Calculated properties

Formula & Symmetry & Case & Method & Result \\
\hline
sulvanite copper niobium sulfide & P-43m & temperature: 300, carriers: holes, doping: 19 & r2SCAN & second-best-axis μp at room temperature computed with AMSET 220 cm2/V·s; ratio of POP to total scattering rate for holes in the pristine crystal at room temperature 86 %; polar optical phonon scattering rate of holes in the pure crystal at room temperature 6.3 per ps; μh (p = 10¹⁹ cm⁻³, 300 K, AMSET) 45 cm2/V·s; AMSET-predicted p-type electrical conductivity at a carrier density of 10¹⁹ cm⁻³ and T = 300 K 72 S/cm; p-type PF_max (AMSET, best axis, 300 K) 22.0 μW/(cm K²) \\
YMoO3 & Pnma & - & r2SCAN+U, with HSE06's ε∞ & highest Γ-point phonon frequency including LO–TO splitting 688 cm^-1; greatest of the three principal refractive indices 2.34 \\
Sc2SiTe(001) slab & I41/amd & - & r2SCAN & work function φ 4.18 eV \\
MgNb3N4 & Cmmm & - & r2SCAN & formation energy per atom -1.22 eV per atom \\